Computed values

Within PBEsol+D3(BJ), GaInP2 (P3m1) ([0001] axis strained uniaxially by +1%) is found to have a volume of 22.4 Å³ per atom.